[r2SCAN+U] La2MnO4 (P42/ncm), (100) surface: surface energy = 0.8 J/m²
[r2SCAN+U] Bi₂SrO₄ (#15), (221̄) surface: surface energy = 0.4 J/m²